{"formula": "PtAl2 (platinum dialuminide)", "sg": "Fm-3m, cubic", "case": "V_Pt⁰ center, referenced to elemental Pt", "xc": "PBEsol on rescaled r2SCAN geometries", "remark": "not checked against measurements", "formation energy [eV]": 3.5}
{"formula": "CrB-type VB", "sg": "Cmcm", "xc": "RPBE + Boltzmann transport", "remark": "the same calculation in r2SCAN missed its lab check", "electrical resistivity due to phonon scattering at 373 K, current along a [μΩ-cm]": 19.3, "electrical resistivity due to phonon scattering at 373 K, current along b [μΩ-cm]": 12.7, "ρ_ph along the c axis at 373 K [μΩ-cm]": 12.9, "phonon-limited electrical resistivity at 373 K, averaged over directions [μΩ-cm]": 14.4}